Computed values

GGA-PBEsol run on Si2GeO6 in C222, orthorhombic (remark: doubtful: it includes the strain energy of another functional's geometry) finished: mixing energy relative to SiO2 and GeO2 in the P6222 structure = 3.174 meV per atom